Calculated properties

According to MACE-MPA-0 (machine-learned potential), a neutral Mg-on-Pd antisite (8-fold site) in Mg2Pd4In3 (P-3m1) (36-atom cell, from the pure elements) has a defect formation enthalpy ΔH_f of 1.13 eV.

At the PET-OMAD-S (machine-learned potential) level, CaIn2Ir4Ge4 (100) (I-42m) (d_slab = 10.3 Å) shows an E_surf of 1.84 J m-2.

According to PET-OMat-S (machine-learned potential), a neutral Se vacancy (4-fold site) in Cr3Se4 (P-1) (28-atom cell, Cr-rich) (remark: doubtful) has a defect formation enthalpy ΔH_f of 1.70 eV.

At the DFT-PBEsol level, Al_Zn (next to 2 Ag, 2 Ti and 8 Zn) in TiAgZn6 (P4/mmm) (substitution level 1/24) shows a substitutional energy of 0.00 eV.

At the DFT-r2SCAN level, IrRuPt8Ni2Si8 (Pm) shows a calculated density of 12.76 g/cm3, a mean nearest-neighbour distance of 2.436 angstrom, a unit-cell parameter a of 6.293 angstrom, a lattice parameter b of 7.380 angstrom, a c lattice constant of 6.361 angstrom and an interaxial angle β in the conventional cell of 104.7 degrees.

According to PBEsol+D3(BJ), LaLuAl2O6 (P4/mmm) has a theoretical band gap of 3.18 eV.

According to DFT-PBEsol, Zn4S3Te (Cm) has a V/N of 21.2 Å³/atom.

At the DFT-r2SCAN level, Ta_U in Ba2UMnO6 (Fm-3m) (substitution level 1/4) shows a net spin magnetisation per cell of 19 μ_B and a max. atomic spin moment m_s of 4.239 μ_B.